LDA gives TaNbWC3 (No. 44) (remark: doubtful: it includes the strain energy of another functional's geometry) an enthalpy of formation of -0.4 eV/atom.
RPBE predicts that ZrHfSiN (No. 160) (remark: doubtful: it includes the strain energy of another functional's geometry) has an enthalpy of formation of -1.0 eV/atom.
PET-OMat-S (machine-learned potential) predicts that HgCuBr2 (No. 115) (remark: doubtful: it includes the strain energy of another functional's geometry) has an enthalpy of formation of -0.1 eV/atom.
PET-OMAD-S (machine-learned potential) predicts that PdAu7 (No. 65) has an enthalpy of formation of 0.0 eV/atom.
PET-OMAD-S (machine-learned potential) gives Nb5MoN6 (No. 38) an enthalpy of formation of -1.2 eV/atom.
PBE+D3(BJ) gives MgPbO2I2 (No. 25) an enthalpy of formation of -1.3 eV/atom.
AM05 predicts that PtHf4C4Sn (No. 156) (remark: doubtful: it includes the strain energy of another functional's geometry) has an enthalpy of formation of -0.1 eV/atom.
PBE+D3(BJ) gives ordered InTe0.5Se0.25S0.25 (No. 156) an enthalpy of formation of -0.4 eV/atom.
AM05 gives RbNbWO6 (No. 74) (remark: doubtful: it includes the strain energy of another functional's geometry) an enthalpy of formation of -2.5 eV/atom.
PW91 predicts that CdPb3SeTe3 (No. 123) has an enthalpy of formation of -0.4 eV/atom.
PBE+U predicts that InNiF4 (No. 60) has an enthalpy of formation of -2.3 eV/atom.
r²SCAN+D3(BJ) predicts that ordered GaP0.5As0.5 (No. 156) (remark: doubtful: it includes the strain energy of another functional's geometry) has an enthalpy of formation of -0.5 eV/atom.
PBEsol predicts that NaZnAs (P4/nmm) has an enthalpy of formation of -0.4 eV/atom.
PBEsol predicts that MoWO5 (No. 38) has an enthalpy of formation of -2.1 eV/atom.
PBE+D3(BJ) gives ordered W0.5Mo0.5O2 (No. 8) an enthalpy of formation of -1.9 eV/atom.
PET-MAD-S 1.6 (machine-learned potential) predicts that ordered In0.5Ga0.5As0.5P0.5 (No. 25) has an enthalpy of formation of -0.4 eV/atom.
PET-OMAD-S (machine-learned potential) gives Zr3Si3N8 (No. 146) an enthalpy of formation of -1.2 eV/atom.
PBE+U gives Na3Tl3CoO4 (P63mc) an enthalpy of formation of -1.0 eV/atom.
r2SCAN gives KBiO2 (No. 166) an enthalpy of formation of -1.4 eV/atom.
r2SCAN predicts that ordered Ge0.125Si0.875 (No. 6) has an enthalpy of formation of 0.0 eV/atom.
PBE predicts that ordered GaP0.2As0.4Sb0.4 (No. 44) has an enthalpy of formation of -0.3 eV/atom.
LDA gives TaRuIrCo (Pmmm) (remark: doubtful: it includes the strain energy of another functional's geometry) an enthalpy of formation of -0.4 eV/atom.
r²SCAN+D3(BJ) gives silver aluminate (No. 123) an enthalpy of formation of -1.5 eV/atom.
rev-vdW-DF2 predicts that PbTiO2Se (No. 25) has an enthalpy of formation of -1.8 eV/atom.